Within r²SCAN, cubic DyRuGa3 [Pm-3m, No. 221] is found to have a lightness in the CIE L*a*b* color space of 78, a CIE 1976 a* coordinate of -2, a CIE 1976 b* coordinate of 3 and a CIE 1976 a,b chroma of 4.